Simulation summary

ZnCd2WN4 (space group Pc, #7) by GLLB-SC => harmonic average of the effective mass of holes over crystal directions 1.388 m_e